| Crystal | Symmetry | Functional | m_e* [m_0] |
|---|---|---|---|
| LaSnSbO6 | P312 | r2SCAN | 0.48 |